Crystal, Symmetry, Functional, Atomic volume [Å³ per atom]
MnSn4Se5, "I4, tetragonal", DFT (r2SCAN), 26.5